First-principles data

Compound & Symmetry & System & Method & Remark & Result \\
\hline
Ba2PdNiSb2 & P-6m2 & - & hybrid DFT (HSE06) & doubtful: the cells may be in different spin or electronic states, so their differences needn't come from the stated change & electronic density of states near the Fermi level (within about 0.2 eV) 0.543 states/eV per atom; spin polarisation in the vicinity of the Fermi level -39.99 %; maximum site-projected spin moment 0.222 μ_B \\
monoclinic Al6 Ti1 W1 & No. 12 & - & LAK & - & electronic density of states near the Fermi level (within about 0.2 eV) 0.177 states/eV per atom \\
tetragonal Co2 Fe1 Ga4 & No. 139 & (001) plane strained biaxially by +2.4% & DFT (PBEsol) & - & electronic density of states near the Fermi level (within about 0.2 eV) 0.544 states/eV per atom; maximum site-projected spin moment 0.642 μ_B; strain energy 7.791 meV/atom; direction-averaged in-plane stress σ_ip (positive for tension) 4.588 GPa \\
orthorhombic Ge2 Pd5 Sr1 & No. 71 & - & TM & - & electronic density of states near the Fermi level (within about 0.2 eV) 0.427 states/eV per atom \\